Calculated properties

r²SCAN run on excess Mg atom in non-crystalline Zr2Al2O7, charge +2, Fermi level at mid-gap, mean over cells' lowest sites (remark: not checked against measurements; a learned potential made the glass) finished: solution energy with bulk magnesium as the reference state = -2.84 eV, incorporation energy relative to an isolated Mg atom = -4.55 eV
r2SCAN+rVV10 on r2SCAN geometries run on an extra Y atom in amorphous SiO2, charge +2, Fermi level at mid-gap, mean over cells' lowest sites (remark: not checked against measurements; a learned potential made the glass; charge or spin leaves the guest in some cells) finished: solution energy with bulk yttrium as the reference state = -0.58 eV, incorporation energy relative to an isolated Y atom = -4.91 eV
r2SCAN on r2SCAN+rVV10 geometries run on H-free amorphous silicon oxycarbide with 9 at.% C (Si42C10O64 model), one Cl2 molecule, at one cell's lowest site, centred 3.28 Å from the nearest atom of the undisturbed glass, closest contact Cl to O 2.73 Å (remark: not checked against measurements; the glass is a bond-switching model; for the intact gas, which may also react with the glass) finished: E_sol (vs. free gas, < 0 if bound) = -0.24 eV
r2SCAN on r2SCAN+rVV10 geometries run on hydrogenated amorphous carbon with 36 atomic percent hydrogen (simulated as C96H54), one Cl2 molecule, at one cell's lowest site, centred 1.5 Å from the nearest atom of the undisturbed glass, closest contact Cl to H 2.18 Å (remark: not checked against measurements; the glass is a bond-switching model; for the intact gas, which may also react with the glass) finished: E_sol (vs. free gas, < 0 if bound) = 2.03 eV
r2SCAN+rVV10 on rescaled r2SCAN geometries run on MoP (molybdenum phosphide) in P-6m2, interstitial H atom, most stable site, H next to 3 Mo, H taken from H2 gas (remark: not checked against measurements) finished: energy of solution ΔE_sol (ZPE not included) = 0.47 eV, energy of dissolution (r2SCAN ZPVE included) = 0.54 eV
optB86b-vdW on r2SCAN geometries run on TiAl3 (titanium trialuminide) in I4/mmm, Al-site Mo, the lowest of the inequivalent sites (remark: not checked against measurements) finished: defect formation energy of dissolved Mo, chemical potentials fixed by bulk Mo and bulk Al = 0.95 eV
PBEsol on r2SCAN geometries run on CoSi2 (cobalt disilicide) in Fm-3m, Co-site Li (remark: not checked against measurements) finished: defect formation energy of dissolved Li, chemical potentials fixed by bulk Li and bulk Co = 2.49 eV
r2SCAN+rVV10 on r2SCAN geometries run on one excess Mg atom in hydrogenated a-SiCN at 39 at.% H, charge 0, mean over cells' lowest sites (remark: not checked against measurements; the glass is a bond-switching model) finished: solution energy with bulk magnesium as the reference state = -0.21 eV, incorporation energy relative to an isolated Mg atom = -2.03 eV
rev-vdW-DF2 on r2SCAN+rVV10 geometries run on amorphous Si2N2O network, one triplet O2 molecule, at one cell's lowest site, centred 2.62 Å from the nearest atom of the undisturbed glass, closest contact O to O 2.67 Å (remark: not checked against measurements; a learned potential made the glass; the search can miss sites where the gas takes an electron or reacts) finished: E_sol (vs. free gas, < 0 if bound) = 0.07 eV
RPBE on rescaled r2SCAN geometries run on IrAl in Pm-3m, one S atom captured by the Al monovacancy, S next to 6 Ir and 2 Al, including the vacancy's formation, S taken from H2S with release of H2, removed Al referred to the pure element (remark: not checked against measurements; the real crystal is probably full of vacancies, unlike this ideal one) finished: energy of solution ΔE_sol (ZPE not included) = 4.72 eV, energy of dissolution (r2SCAN ZPVE included) = 4.63 eV
PBE0-D3(BJ) on r2SCAN+rVV10 geometries run on hydrogenated a-SiCN containing 39 atom % H (Si36N22C28H54 supercell), one H2 molecule, at one cell's lowest site, centred 2.2 Å from the nearest atom of the undisturbed glass, closest contact H to H 2.17 Å (remark: not checked against measurements; the glass is a bond-switching model) finished: E_sol (vs. free gas, < 0 if bound) = -0.16 eV
r²SCAN run on NiAl in Pm-3m, Sn on Al's site, rich limits set by the pure elements or spontaneous vacancies, ignoring other compounds (remark: not checked against measurements) finished: dissolution energy of Sn from bulk Sn (Ni-rich) = 0.29 eV, dissolution energy of Sn from bulk Sn (Al-rich) = 1.35 eV